DFT results

DFT-LDA gives rhombohedral Ga5AlAs6 (space group R3) (remark: doubtful: the gap is so narrow that the bands may be crossed or inverted) a calculated direct band gap of 0.123 eV.

DFT (r2SCAN) predicts that tetragonal Ba2TiSnO6 (space group P4/mmm) has a calculated direct band gap of 3.258 eV.

GLLB-SC gives orthorhombic MgZn2Se3 (space group Imm2) (+4.5% uniaxial strain along [001]) a calculated direct band gap of 2.905 eV.

hybrid DFT (HSE06) gives a freestanding sheet of TiBr2 (on the lattice of ZrBr2) a calculated direct band gap of 0.838 eV.

hybrid DFT (HSE06) predicts that Ba2YCu5S6 (space group C2/m) has a calculated direct band gap of 2.134 eV.

DFT (PBEsol) gives orthorhombic GaB2N3 (space group Imm2) (+0.8% biaxial strain in the (001) plane) a calculated direct band gap of 3.045 eV.

GW (G₀W₀@PBE) gives cubic GaN a calculated direct band gap of 2.422 eV. Measurements on it find a band gap of 3.3 eV (zincblende, 0 K).

GW (G₀W₀@PBE) gives trigonal PbZrBr6 (space group P312) a calculated direct band gap of 4.514 eV.